Calculated properties

ScRuSbO6 [P4_2nm] by DFT (r2SCAN) -> mean Sc Bader volume 8.2 Å³, mean Ru Bader volume 10.9 Å³, mean Sb Bader volume 9.2 Å³, mean O Bader volume 12.5 Å³